Within DFT (r2SCAN), Sc3RhIn3Ge2 [P-62m] is found to have a minimum indium–germanium bond distance d_min of 2.70 Å, a minimum rhodium–indium bond distance d_min of 2.71 Å and a minimum scandium–rhodium bond distance d_min of 2.86 Å.
Within DFT (r2SCAN), monoclinic Ir₄La₄Ge₃ [C2/c, no. 15] is found to have a minimum iridium–germanium bond distance d_min of 2.48 Å and a minimum lanthanum–iridium bond distance d_min of 2.88 Å.
Within r2SCAN+rVV10, C13H16Br2Zr [P-1] is found to have a minimum carbon–hydrogen bond distance d_min of 1.08 Å, a nearest-neighbour C–C distance of 1.37 Å, a minimum zirconium–carbon bond distance d_min of 2.47 Å and a minimum zirconium–bromine bond distance d_min of 2.61 Å.
Within DFT (r2SCAN), cubic GaNiCoNb [F4̄3m, no. 216] is found to have a minimum cobalt–gallium bond distance d_min of 2.58 Å, a minimum niobium–cobalt bond distance d_min of 2.58 Å and a minimum niobium–nickel bond distance d_min of 2.58 Å.
rhombohedral Mg₃Sc₂ [R3̄m, no. 166] was studied in DFT (r2SCAN), where its nearest-neighbour Mg–Mg distance equals 3.21 Å and its minimum scandium–magnesium bond distance d_min equals 3.21 Å.
rhombohedral ScZn₃Cs₂F₁₂ [R3̄m, no. 166] was studied in DFT (r2SCAN), where its minimum zinc–fluorine bond distance d_min equals 1.94 Å, its minimum scandium–fluorine bond distance d_min equals 2.02 Å and its minimum cesium–fluorine bond distance d_min equals 3.19 Å.
Within r2SCAN+rVV10, monoclinic Co(BC₄N₄)₂·2H₂O [C2, no. 5] is found to have a minimum oxygen–hydrogen bond distance d_min of 0.98 Å, a minimum carbon–nitrogen bond distance d_min of 1.15 Å, a minimum boron–carbon bond distance d_min of 1.58 Å and a minimum cobalt–oxygen bond distance d_min of 2.01 Å.
Within DFT (r2SCAN), tetragonal Pd₉CrNb₂ [P4/mmm, no. 123] is found to have a minimum niobium–palladium bond distance d_min of 2.68 Å, a nearest-neighbour Pd–Pd distance of 2.75 Å and a minimum chromium–palladium bond distance d_min of 2.78 Å.